Formula; Space group; Case; Method; Remark; Result
amorphous InGaO_x (In/Ga = 1/1); -; "In atom (bonded to 5 O; 2.64 Å from the defect) at an O vacancy holding one H (charge -1; as H on metal; the missing O was bonded to 3 In and 1 Ga; nearest metals Ga at 1.9 Å, In at 2.4 Å, In at 2.6 Å, In at 2.7 Å and In at 3.1 Å)"; r²SCAN; "not checked against measurements; a learned potential made the glass; it may ionize in a larger cell; metals trap two of the electrons, and in HSE06 such forms are almost never as stable as charge +1; includes a lasting rearrangement of the glass; without the cell's charged background, about 0.2 eV higher per unit of positive charge; with the core hole its sign may differ"; "ΔEB(In 1s, initial state) with respect to the pristine-film In average 0.83 eV; initial-state indium 1s core-electron binding energy minus that of the same atom without the defect 0.47 eV"
baddeleyite (zirconia); -; defect pair of a Cl substitutional on O and an Y substitutional on Zr (Cl_O–Y_Zr), charge -1, spin 1/2, on the O site with 3 Zr at a mean 2.09 Å, about C1 symmetry, nucleus: Y with 6 O at 2.16 to 2.35 Å and 1 Cl at 2.67 Å, part of the defect, 3.65 Å from the atom with the most spin; r2SCAN on HSE06 geometries; "hardly checked against measurements for such a metal; the isotropic part lacks core polarization"; "isotropic hyperfine constant a of yttrium-89 0.35 MHz; anisotropic ⁸⁹Y hyperfine parameter b (A∥ = a + 2b) 0.06 MHz"
the aqueous cleavage of the Si-O bond of Si(CH3)(OH)2-OSiH3 (a cluster model of a low-k organosilicate) by H3PO4; -; 2 further explicit waters, etchant at 1 mol/L, associative path; PBE0-D3(BJ)/SMD//B3LYP-D4; "this method missed its lab check; the change with temperature is unreliable"; "common logarithm of the transition-state theory (TST) rate per bond per second in 1 molar etchant at 80 °C 0.3; common logarithm of the transition-state theory (TST) rate per bond per second in 1 molar etchant at 160 °C 0.9"
fluorinated rutile SnO2(110) slab with 9.3 surface F per nm²; -; reaction Sn(N2H4)* + 4 F* → Sn vacancy + SnF4(N2H4)(g) at a top Sn atom (originally bonded to 5 O and 1 F), cell area 1.29 nm²; r2SCAN+rVV10; "not checked against measurements; a state may be metastable; sensitive to the slab's thickness"; energy required for desorption of the etch product 5.70 eV
NaCl-type Al0.75Sc0.25N with 8.33% Mg and 8.33% Ti substitution on the cation sublattice; -; σ = 0, single SQS configuration, Al28Sc12Ti4Mg4N48; r2SCAN+rVV10; -; "Al effective coordination number 5.8; average bond length of Al 2.063 angstrom; Sc effective coordination number 5.9; average bond length of Sc 2.160 angstrom; Mg effective coordination number 5.9; average bond length of Mg 2.161 angstrom"
Al(CH3)2 adsorbed on the Al-terminated RuAl(100) surface precovered with 14.9 Al atoms/nm²; -; A = 1.07 nm²; r2SCAN+rVV10//rev-vdW-DF2; "the same calculation in rev-vdW-DF2 missed its lab check on clean surfaces; the layer is metastable"; "formation energy (reference species: Al(s), CH4(g), H2(g)) 0.67 eV; E_ads − E_ads(clean surface), positive if weaker -0.21 eV"
cobalt monosilicide; #198; He bound to the Co vacancy, He coordinated by 7 Si and 6 Co, vacancy formation energy included, He referenced to He gas and removed Co to elemental Co; r²SCAN; not checked against measurements; "heat of solution without zero-point correction 3.49 eV; solution energy E_sol including zero-point energy 3.62 eV"
Ta(NH2)2Br3 + NH3 → Ta(NH2)3Br2 + HBr (gas-phase protonolysis); -; -; r2SCAN-D4//ωB97X-D3(BJ); "the same calculation in ωB97M-V missed its lab check on activation energies; the saddle lies below the separated products"; activation enthalpy at 298 K relative to the separated reactants on the singlet surface 15.6 kJ/mol
aluminum nitride; -; defect pair of a C substitutional on N and a Ca substitutional on Al (C_N–Ca_Al), C1-symmetric defect with net charge +4; PBEsol at r2SCAN's lattice; -; C–N bond length at the defect 1.182 angstrom
bare Si(001)-2×1; -; band of the twist of GeH2 bonded to two Ge (one mode per cell) at the reacting site after the step Ge2H6(g) → Ge2H5* + H* (at the two atoms of one dimer (bare Si and bare Ge)), simulation cell of 2.4 nm²; rev-vdW-DF2; the product may have lower forms; harmonic frequency ω 585 1/cm
anatase titanium dioxide; -; Bi substitutional on Ti (Bi_Ti), spin-polarized, total moment 0 μB at charge state +1 and 1 μB at charge state 0; HSE; "one charge is never the lowest (negative U); the host also self-traps holes; such values missed their lab check"; FWHM at 0 K of the luminescence from hole capture by a centre of charge 0 0.60 eV
atomic Si adsorbed on Ru/Si-terminated CsCl-type RuSi(110) precovered with 6.2 P per nm²; -; A = 0.97 nm²; RPBE//rev-vdW-DF2; the same calculation in rev-vdW-DF2 missed its lab check on clean surfaces; "formation energy with SiH4(g) and H2(g) as reference states 0.68 eV; E_ads − E_ads(clean surface), positive if weaker 0.41 eV"
ordered Hf0.5Zr0.5O2; #7; defect pair of a Sr substitutional on Hf and H at an interstitial site (Sr_Hf–H_i), polar orthorhombic phase, Hf and Zr in alternate (001) planes, charge 0, spin 1/2, about C1 symmetry, nucleus: Zr with 7 O at 2.02 to 2.31 Å, 2.1 Å from the atom with the most spin; HSE; "this charge is never the stable one; the isotropic part is numerically unsure by about 3 MHz; the isotropic part lacks core polarization"; "smallest-magnitude principal value of the ⁹¹Zr hyperfine tensor 14.1 MHz; intermediate-magnitude principal value of the ⁹¹Zr hyperfine tensor 15.4 MHz; largest-magnitude principal value of the ⁹¹Zr hyperfine tensor 17.3 MHz"
the transition state in the aqueous cleavage of the Ge-Ge bond of GeH2(GeH3)-GeH3 (a cluster model of germanium) by HF2⁻; -; "2 further explicit waters, etchant at 1 mol/L, direct path with no adduct; at this point: 2 Ge-F bonds form, Ge-Ge breaks and H transfer"; ωB97M-V/SMD//B3LYP-D4; -; "WBI(Ge–Ge_leaving) 0.03; IAO net charge q(Ge) of the central atom 0.72 e; IAO charge on the leaving Ge -0.26 e"
Li-Al codoped zincblende ZnO with 25% and 25% of the cations replaced, respectively; -; σ = 0, single SQS configuration, Zn24Li12Al12O48; LDA; not checked against measurements; relative energy (wurtzite phase = 0) 7.7 meV per formula unit
α-cristobalite SiO2(101) slab bearing 4.9 single silanols (≡Si-OH) per square nanometer of surface; -; "band of the antisymmetric deformation of CH3 bonded to Hf (mixed with the bend of CH bonded to two C and Hf; 2 modes per cell) at the reacting site after the step O-H* + Hf(MeCp)2Me(OMe) → O-Hf(MeCp)Me(OMe)* + MeCpH, simulation cell of 1.6 nm²"; GGA-PBEsol; "not checked against measurements; the product may have lower forms; rough, from few k-points"; IR intensity per cell summed over both in-plane directions 6.7 km/mol
gaseous Rh(acac)(C2H4); -; name: (acetylacetonato)(ethylene)rhodium; G0W0@ωB97X-D3(BJ)//ωB97X-D3(BJ); not checked against measurements; "BE of occupied level 25 (levels counted from the highest, degeneracies grouped) 23.9 eV; BE of occupied level 26 (levels counted from the highest, degeneracies grouped) 24.6 eV; BE of occupied level 27 (levels counted from the highest, degeneracies grouped) 31.4 eV"
amorphous phase of In-Ga-Zn-O with 3:2:1 cation stoichiometry; -; "O atom (neighbours Ga at 1.87 Å (which has 4 O), Zn at 1.91 Å (3 O), In at 2.18 Å (5 O), In at 2.48 Å (6 O); 2.47 Å from the defect) at an O vacancy (charge +2; the missing O was bonded to 2 In, 1 Ga and 1 Zn; nearest metals In at 2.3 Å, In at 2.3 Å, Ga at 2.3 Å, Zn at 2.4 Å and Ga at 3.6 Å)"; HSE06 ΔSCF on r2SCAN geometries; "not checked against measurements; a learned potential made the glass; includes a lasting rearrangement of the glass; without the cell's charged background, about 0.2 eV higher per unit of positive charge"; O 1s core-level binding energy shift relative to the O average in the defect-free film 1.50 eV
polar orthorhombic (Pca21) HfO2 with Sc on 6.25% of the cation sites and compensating vacancies on 1.56% of the O sites; -; epitaxial constraint: polar phase (001), biaxial strain +3%, orientation of lowest energy for this phase, 1 SQS, Hf30Sc2O63; r2SCAN+rVV10; not checked against measurements; computed VBM–CBM gap (counting any defect levels) 3.98 eV
Pb single atom + V_Te(top) + V_Te(bottom), same column, in free-standing 1H-MoTe2 monolayer; -; -; r2SCAN+rVV10; this method missed its lab check; "−ΔE_ads at the most stable site, relative to the free atom 3.08 eV; ΔETS for atom permeation, referenced to the gas-phase atom -1.97 eV; energy at the most stable site relative to bulk Pb 0.02 eV; formation energy of the pass-through transition state, referenced to bulk Pb 1.13 eV; energy relative to an adatom on the pristine sheet at its deepest site -1.95 eV; transition-state energy for passing through the sheet, relative to an adatom on the pristine sheet -0.84 eV"
germanium; -; substitutional Co dopant (Co_Ge), at the measured lattice, charge -2, spin 3/2, about Td symmetry, nucleus: Ge with 1 Co at 2.35 Å and 3 Ge at 2.45 Å, 2.35 Å from the atom with the most spin, mean of 4 alike; PBEsol on HSE06 geometries; -; integrated spin magnetization in the atom's Voronoi volume 0.068 electrons
copper segregated at the Mo(110)∥N-terminated wz-AlN(000-1) coincidence interface; -; one solute per 0.84 nm² of interface, lattice-matched at 6:5 surface cells with a 19.5° twist, mismatch strain of 1.4% and -0.6% taken up by AlN; RPBE; "the same calculation in r2SCAN missed its lab check; an idealized interface, with no sites tried inside the AlN; includes a transfer of charge that parted faces wouldn't have"; Rice-Wang strengthening energy per solute atom (positive = strengthening, negative = embrittling), solute remaining on the AlN surface -0.51 eV
amorphous phase of In-Ga-Zn-O with 1:3:6 cation stoichiometry; -; O atom (bonded to 4 Zn at 1.96 to 1.99 Å), no defects, quench #6; r2SCAN with semicore states; "such values missed their lab check; a learned potential made the glass; the sign means little, as η is near 1"; ¹⁷O quadrupolar coupling constant C_Q 1.70 MHz
α-quartz germanium dioxide; #152; defect pair of an Al substitutional on Ge and a N substitutional on O (Al_Ge–N_O), minimum-energy configuration at every charge state; r²SCAN; "the pair may not be bound; not checked against measurements"; "charge-state transition level (−/0) referenced to the VBM 2.06 eV; linear pressure coefficient of ε(0/-1) − E_VBM -21 meV/GPa; rate of change with pressure of EC − ET for the (0/-1) level 63 meV/GPa"